formula	space group	case	theory	remark	result
SnSiTe3	#162	-	LDA	-	density of states within about 0.4 eV of the Fermi level 0.358 states/eV per atom
La6CSb2(111)	#225	5.8 Å film	HSE06	-	theoretical band gap 0.00 eV
TlCdSbCl6	#149	-	HSE06	-	theoretical widest gap near the Fermi level 3.762 eV; theoretical gap between filled and empty levels 3.762 eV
MgSnO2(100)	#40	14.5 Å film	PBEsol	-	electron affinity 2.67 eV
layered LiNbO2	-	Ca incorporated on the Li sublattice, 1 in 8	MS2	doubtful: it includes the strain energy of another functional's geometry	substitution energy 1.75 eV
SnAsTe3	#11	-	PBEsol+D3(BJ)	doubtful: it includes the strain energy of another functional's geometry	formation energy -0.06 eV/atom
In2Al4P5Sb	#8	neutral P-on-Al antisite defect (site 4 of 4), 36-atom cell	DD-r²SCANH	-	theoretical widest gap near the Fermi level 0.774 eV; theoretical gap between filled and empty levels 0.774 eV
NbGeTe4	Cmc21	sheet, 2 layers	HSE06+D3(BJ)	-	density of states within about 0.2 eV of the Fermi level 0.290 states/eV per atom
Ca5RhPd4	P4/mmm	(110) surface, 7.4 Å film	HSE06	-	work function 3.31 eV
Zr2CN	P3m1	neutral Zr vacancy (site 3 of 6), 36-atom cell, from the pure elements	PBEsol	-	formation energy 6.51 eV
Bi3AsTe3(010)	#11	4.3 Å film	r²SCAN	doubtful: it includes the strain energy of another functional's geometry	surface energy 0.19 J/m2
SnGe4C(010)	#8	7.6 Å film	LDA	-	electron affinity 4.45 eV
PtAu5(010)	#65	17.9 Å film	PBEsol	-	theoretical band gap 0.00 eV
LuVO4	Cmcm	Ta substituting for V, 1 in 6	r²SCAN	-	substitution energy -0.90 eV
Sc3BiTe2	#71	-	r²SCAN+SOC	doubtful: it includes the strain energy of another functional's geometry	formation energy -1.14 eV/atom
Ba2ScZrO6	#225	Ti incorporated on the Zr sublattice, 1 in 4	HSE06	doubtful	density of states within about 0.4 eV of the Fermi level 0.253 states/eV per atom
Zr5GaSn2	#15	-	HSE06	-	density of states within about 0.4 eV of the Fermi level 0.716 states/eV per atom
Cu3Sn	#194	Hf incorporated on the Cu sublattice, 1 in 18	PET-MAD-S 1.6 (machine-learned potential)	-	substitution energy 0.18 eV
RbKAuSb	Amm2	Si substituting for Sb (10-fold site), 1 in 8	HSE12	-	theoretical gap between filled and empty levels 0.938 eV; net spin moment of the cell 1 μB; largest spin moment on one atom 0.214 μB
Cd7HgSe8	#156	neutral missing Se atom (site 6 of 8), 48-atom cell, from the pure elements	PBEsol	-	formation energy 2.75 eV
MgScNi(10-10)	#189	18.2 Å film	optPBE-vdW	-	surface energy 1.22 J/m2
ScHfSb	#129	neutral interstitial Ar, 24-atom cell	r²SCAN	-	density of states within about 0.4 eV of the Fermi level 0.654 states/eV per atom
Ba3V2O8	#166	Al incorporated on the vanadium sublattice, 1 in 4	PBEsol+U	-	net spin moment of the cell 2 μB; largest spin moment on one atom 0.632 μB
HgZn3Se3Te	P3m1	neutral O interstitial, 32-atom cell	PBEsol	-	theoretical gap between filled and empty levels 0.000 eV
Tl5AgO2S	#123	-	MS0	-	density of states within about 0.4 eV of the Fermi level 0.138 states/eV per atom
Sc3CAs(100)	#63	7.1 Å film	HSE06	doubtful: it includes the strain energy of another functional's geometry	surface energy 1.70 J/m2
CsCuCdSe2	Cmme	Bi substituting for Se, 1 in 12	AM05	-	theoretical widest gap near the Fermi level 1.052 eV; theoretical gap between filled and empty levels 0.000 eV
Fe3Co2Ni	#156	-	PBEsol	not the ground state	lowest optical phonon at the zone centre (negative if imaginary) 79.40 cm⁻¹
ZrTaAlC(10-10)	#186	10.9 Å film	r²SCAN	-	surface energy 2.73 J/m2
Ca2AgAl7	#99	Pb incorporated on the Ag sublattice, 1 in 4	HSE06	-	density of states within about 0.4 eV of the Fermi level 0.216 states/eV per atom
W5Mo7	P2/m	neutral C interstitial, 24-atom cell, W-rich	PBEsol	-	formation energy 1.61 eV
W4AlSe8(001)	#216	5.1 Å film	PBEsol	-	surface energy 0.48 J/m2